Computed values

formula	space group	functional	mean Bader effective charge Q_B of N [e]	mean Bader effective charge Q_B of H [e]	mean Bader effective charge Q_B of Pd [e]	mean Bader effective charge Q_B of C [e]	mean Bader effective charge Q_B of Br [e]
C₁₂H₁₃Br₂N₃Pd	P-1	r²SCAN+rVV10	-1.33	0.08	0.59	0.28	-0.52